Formula; Symmetry; Theory; Volume [Å³/atom]
Nb3B2; P4/mbm; MACE-MPA-0 (machine-learned potential); 12.8
TaMoAs4; P1; r²SCAN; 17.6
rock salt CHf; -; optB88-vdW; 12.6
NbWMo; Fmm2; PET-OMat-S (machine-learned potential); 16.7